Calculated properties

According to GGA-PBEsol, BaSrTe2 (P4/mmm) has a static permittivity of 13.
According to r²SCAN, InGaY$_{4}$Sb$_{6}$ (Cm) has a density of states within about 0.4 eV of the Fermi level of 0.171 states/eV per atom.
At the revPBE0 level, Y$_{3}$Sc$_{2}$InN$_{6}$ (P3m1) shows a calculated smallest direct gap of 2.737 eV.
According to HSE, La$_{3}$BiO$_{3}$ (C2/m) has a lattice constant a of 13.92 Å, a lattice constant b of 4.140 Å, a lattice constant c of 12.39 Å, a density of 7.141 g/cm³, a mean distance to the nearest neighbour of 2.501 Å and a β of the conventional cell of 118.7 °.
According to DD-r2SCANH, ordered Sc$_{0.5}$Ga$_{0.5}$N (Cm) (under uniaxial strain of +2% in the [010] direction) has a calculated band gap of 3.2 eV.
At the SCAN level, NiP$_{2}$ (P2$_{1}$/c) (remark: doubtful: it includes the strain energy of another functional's geometry) shows an energy relative to the pyrite structure of 114.6 meV/atom.
At the HSE level, CrCuSe$_{4}$ (P2/m) (in the unit cell of CrAuSe$_{4}$) shows a largest spin moment on one atom of 3.162 μB.
At the OFR2 level, NbVO5 (Pmn21) (remark: doubtful: it includes the strain energy of another functional's geometry) shows an energy of mixing from V2O5 and Nb2O5 in the Pmmn structure of 18.65 meV/atom.
According to HSE, Ga$_{4}$AsPSb$_{2}$ (I$\bar{4}$) (under uniaxial strain of +1% in the [100] direction) has a calculated band gap of 1.2 eV.
At the MACE-MPA-0 (machine-learned potential) level, Ba$_{2}$CuPtGe$_{6}$ (Amm2) (remark: without LO-TO splitting) shows a top optical phonon of 187 cm⁻¹.
At the HSE level, ordered Cd$_{0.5}$Hg$_{0.5}$S (P3m1) (superlattice period 4 + 4) shows a calculated band gap of 0.8 eV.
According to mBJ, Rb2PbSe2O8 (R-3m) has a calculated smallest direct gap of 5.883 eV.